{"compound": "monoclinic InIr2Si", "space_group": "P2/m", "method": "r²SCAN", "states at the Fermi level per eV per atom of its element (Ir 5d)": 0.19, "states at the Fermi level per eV per atom of its element (In 5s)": 0.032, "states at the Fermi level per eV per atom of its element (In 5p)": 0.13, "states at the Fermi level per eV per atom of its element (Si 3p)": 0.089}
{"compound": "YbNiAl", "space_group": "P-62m", "method": "r²SCAN", "states at the Fermi level per eV per atom of its element (Yb 5d)": 0.58, "states at the Fermi level per eV per atom of its element (Yb 4f)": 1.32, "states at the Fermi level per eV per atom of its element (Ni 3d)": 0.58, "states at the Fermi level per eV per atom of its element (Al 3p)": 0.63}
{"compound": "cubic Al13Zn16", "space_group": "I-43m", "method": "r²SCAN", "states at the Fermi level per eV per atom of its element (Zn 3d)": 0.009, "states at the Fermi level per eV per atom of its element (Al 3p)": 0.25}
{"compound": "tetragonal Ni2TbGe2", "space_group": "I4/mmm", "method": "r²SCAN", "states at the Fermi level per eV per atom of its element (Tb 5d)": 0.68, "states at the Fermi level per eV per atom of its element (Ni 3d)": 0.78, "states at the Fermi level per eV per atom of its element (Ge 4s)": 0.039, "states at the Fermi level per eV per atom of its element (Ge 4p)": 0.31}